- Hf(NEtMe)4 adsorbed on amorphous SiO2 with 4.1 Si-CH3 per nm², non-dissociative adsorption, θ = 0.69 nm⁻²: rev-vdW-DF2//r²SCAN+rVV10 (remark: not checked against measurements; one small patch, and a learned potential made the glass) adsorption energy (negative if bound) -0.83 eV
- MgCp2 adsorbed on bare monoclinic HfO2(-111), non-dissociative adsorption, θ = 0.76 nm⁻²: RPBE-D3//r²SCAN+rVV10 (remark: not checked against measurements; partly dissociated, with a bond stretched by over 18%) adsorption energy (negative if bound) -1.89 eV
- HI adsorbed on the clean TiN(100) surface, non-dissociative adsorption, θ = 0.86 nm⁻²: rev-vdW-DF2 (remark: the same calculation in r2SCAN+rVV10 missed its lab check; the program warned about an electronic state; at best metastable, as a reacted form is lower in r2SCAN+rVV10) adsorption energy (negative if bound) -0.37 eV
- Hf(NMe2)4 adsorbed on bare Ti(0001), coverage 0.84 per nm², intact: vdW-DF2 (remark: the same calculation in r2SCAN+rVV10 missed its lab check; may include a change of the slab's magnetic state; at best metastable, as a reacted form is lower in r2SCAN+rVV10) adsorption energy (negative if bound) -2.29 eV
- MoOF4 adsorbed on the Mo(110) surface precovered with 8.0 × 10^14 O atoms/cm², periodic surface cell of 1.12 square nanometres: rev-vdW-DF2 (remark: this method missed its lab check on clean surfaces; the layer rearranges into a higher form than its reference, and a lower one may exist) adsorption energy (negative if bound) -2.30 eV
- Hf(NEt2)4 adsorbed on bare Cu(111), coverage 0.67 per nm², intact: vdW-DF2 (remark: the same calculation in r2SCAN+rVV10 missed its lab check) adsorption energy (negative if bound) -1.02 eV
- SnCl4 adsorbed on bare Ir(111), coverage 0.98 per nm², intact: r²SCAN+rVV10 (remark: this method missed its lab check; partly dissociated, with a bond stretched by over 18%; at best metastable, as a reacted form is lower in r2SCAN+rVV10) adsorption energy (negative if bound) -3.21 eV
- PF3 on Ru(0001) with 5.7 preadsorbed CO per nm², periodic surface cell of 1.59 square nanometres: rev-vdW-DF2 (remark: this method missed its lab check on clean surfaces) adsorption energy (negative if bound) -1.70 eV
- N2O adsorbed on bare wurtzite ZnO(10-10), coverage 0.75 per nm², intact: rev-vdW-DF2//r²SCAN+rVV10 adsorption energy (negative if bound) -0.41 eV
- HNMe2 adsorbed on amorphous InGaZnO4 with 6.9 OH per nm², coverage 0.86 per nm², intact: RPBE-D3//r²SCAN+rVV10 (remark: not checked against measurements; one small patch, and a learned potential made the glass; the surface is metastable, as it has a lower form) adsorption energy (negative if bound) -0.99 eV
- Si-terminated hexagonal MoSi2(10-11) with adsorbed MoO2Cl: r²SCAN+rVV10//rev-vdW-DF2 (remark: the same calculation in rev-vdW-DF2 missed its lab check) adsorption energy (negative if bound) -5.12 eV, formation energy (against Mo(s), HCl(g), H2O(g) and H2(g)) -3.17 eV
- SiCl3F adsorbed at the Ru/Si-terminated (110) face of CsCl-type RuSi: rev-vdW-DF2 (remark: this method missed its lab check) adsorption energy (negative if bound) -0.40 eV, formation energy (against HF(g), SiH4(g), HCl(g) and H2(g)) -4.03 eV
- acetic acid adsorbed on Si(111), with one H on each top Si atom, non-dissociative adsorption, θ = 0.87 nm⁻²: CCSD(T)-corrected RPA+rSE//r²SCAN+rVV10 (remark: not checked against measurements; at best metastable, as a reacted form is lower in r2SCAN+rVV10) adsorption energy (negative if bound) -0.21 eV
- atomic H adsorbed on diamond(100)-(2×1), with one H on each dimer atom, surface coverage 0.99 /nm²: r²SCAN+rVV10 (remark: not checked against measurements) adsorption energy (negative if bound) -0.10 eV, adsorption energy (against half a free H2 molecule) 2.24 eV
- CH2CCH2 on Si-terminated RhSi(011) (MnP prototype, axes b < a < c): r²SCAN+rVV10//rev-vdW-DF2 (remark: the same calculation in rev-vdW-DF2 missed its lab check) adsorption energy (negative if bound) -2.06 eV, formation energy (against CH4(g) and H2(g)) 3.14 eV
- HCl on θ = 0.5 ML O (threefold hollows, 2×1) on W(110), non-dissociative adsorption, θ = 0.88 nm⁻²: r²SCAN+rVV10 (remark: not checked against measurements; at best metastable, as a reacted form is lower in r2SCAN+rVV10) adsorption energy (negative if bound) -0.35 eV